Q: What does B3LYP give for Ga₂BP₃ [P3m1] (uniaxial strain ε = +2.4% along [0001])?
A: The calculated minimum vertical band gap is 2.230 eV.

Q: What does DSH give for Ga₂AlP₃ [I4̄m2]?
A: The calculated minimum vertical band gap is 2.641 eV.

Q: What does PBE0 give for Pb₃SnSTe₃ [R3m] (remark: doubtful: this method may have relaxed the cell to another structure than the given one)?
A: The calculated minimum vertical band gap is 1.491 eV.

Q: What does DFT-HSE06 give for CsAuZnSe₂ [Cmme] (shear strain of +1.12% between the [001] and [100] directions)?
A: The calculated minimum vertical band gap is 2.817 eV.